Sr2ZnTeO6(110) slab (C2/m), terminated by half a layer of Zn over O by r2SCAN → γ_surf 1.04 J/m²
AlScN (75% Al) (P6_3mc), random substitutional alloy by HSE06 → calculated band gap with SOC 4.92 eV
vacancy-ordered double perovskite cesium hexachlorostannate(IV) (Fm-3m), (331) face, terminated by 2 Cl over CsCl, from the bulk band edges by HSE06 → conduction band minimum below the vacuum level 4.22 eV
silver aluminium oxide (P6_3/mmc), C atom occupying an O lattice site, in equilibrium with the competing phases the host would decompose into by r²SCAN with HSE06 band edges → formation energy ΔEf with the Fermi level at the center of the bandgap 9.59 eV
RuRhZnSn (F-43m) by r2SCAN → density of states at the Fermi level with spin-orbit coupling 0.28 per eV per atom
Nd10S19 (P4_2/n), H interstitial by r²SCAN with HSE06 band edges (remark: further charges may be stable; 4f levels left out) → (-/+) CTL above the VBM 1.13 eV, (-/+) CTL below the CBM 0.06 eV
CuNbO3F (P-1) by r2SCAN → convex hull distance ΔE_hull 27 meV/atom, cohesive energy per atom 5.58 eV/atom, theoretical density 4.95 g cm⁻³
zircon-type scandium(III) phosphate, C atom occupying an O lattice site by r²SCAN with HSE06 band edges (remark: further charges may be stable) → (2+/4+) CTL above the VBM 1.81 eV, (2+/4+) CTL below the CBM 4.89 eV, (+/2+) CTL above the VBM 1.92 eV, (+/2+) CTL below the CBM 4.77 eV, (0/+) CTL above the VBM 2.57 eV, (0/+) CTL below the CBM 4.12 eV
Bi6Ti3TeO18 (P1), O vacancy, Wyck. 1a, frac. coords. 0.39 0.04 0.91, most defect-favoring growth limit by r²SCAN with HSE06 band edges (remark: further charges may be stable) → formation energy ΔEf with the Fermi level at the center of the bandgap 1.09 eV
Ga3AlO6 (R-3), Si atom occupying an Al lattice site, in the growth limit that most favours this defect by r²SCAN with HSE06 band edges (remark: further charges may be stable) → formation energy ΔEf with the Fermi level at the center of the bandgap 0.00 eV
CrCoRh6 (P4/mmm), paired Co-on-Cr and Cr-on-Co antisites, charge: 0 by r2SCAN → formation energy of a close antisite pair 0.30 eV
beta-gallia (C2/m), Ca atom occupying a Ga lattice site adjacent to a Sn atom occupying a Ga lattice site by HSE06 → complex binding energy (energy cost of separating the pair) for Fermi level at the host's own trapped hole's level -0.05 eV, complex binding energy (energy cost of separating the pair) for Fermi level in the middle of the gap 0.46 eV, complex binding energy (energy cost of separating the pair) for Fermi level at the conduction band minimum 0.46 eV, complex binding energy (energy cost of separating the pair) for neutral defects 3.88 eV
zinc-blende CdTe (F-43m), Co on Cd's site, in the growth that favours it most by r²SCAN+rVV10 with HSE06 band edges → formation energy ΔEf with the Fermi level at the center of the bandgap 0.49 eV
RuAsP (Pmn2_1), P vacancy by r²SCAN with HSE06 band edges → (2-/-) CTL above the VBM 0.95 eV, (2-/-) CTL below the CBM 0.05 eV
ZrFe4Al8(110) slab (I4/mmm), terminated by half a layer of Fe over 2 Al by r2SCAN → outward relaxation of surface Fe atoms relative to the slab center -0.15 Å
Sn5Te6(10-11) slab (R-3m), terminated by Te over Sn, Te, Te, Sn, Te and Sn by r²SCAN+rVV10 → workfunction 4.86 eV
GaAlSb2 (R3m), Sb on the Ga site by r²SCAN+rVV10 with HSE06 band edges (remark: further charges may be stable) → unpaired-spin count for q = +2 0.00, unpaired-spin count for q = +1 1, unpaired-spin count for q = 0 0.00
LiCrSi2O6(110) slab (P2_1/c), terminated by 2 O over 2 Cr by r²SCAN+U → ESS − EV (filled surface states) 0.85 eV, offset of the empty surface band minimum below the bulk CBM 0.39 eV, directionally averaged tensile surface stress 0.7 N/m
zircon-type tantalum orthoborate(110) slab, terminated by 2 O over TaB by r2SCAN → γ_surf 1.80 J/m²
zinc(II) sulfide(10-10) slab (P3m1), terminated by Zn2S2 (out of Zn3S3) over Zn3S3, from the bulk band edges by HSE06 → VBM depth below vacuum 6.81 eV; vs observed: ZnS (phase not stated): ionisation energy 7.5 eV
LiBH4·H2O (P2_1/c) by r²SCAN+rVV10 → convex hull distance ΔE_hull 86 meV/atom, cohesive energy per atom 3.37 eV/atom, theoretical density 0.83 g cm⁻³
CaBi2O4(20-1) slab (C2/m), terminated by BiO over O by r2SCAN → calculated surface band gap 2.24 eV
AgCu2PS4 (I-42m), F on S's site by r²SCAN with HSE06 band edges → (-/+) CTL above the VBM 1.20 eV, (-/+) CTL below the CBM 1.33 eV
La2SnS5 (Pbam), S vacancy, site 4g at 0.19 0.07 0, in the growth that favours it most by r²SCAN with HSE06 band edges (remark: further charges may be stable) → formation energy at the VBM for charge state +2 -0.58 eV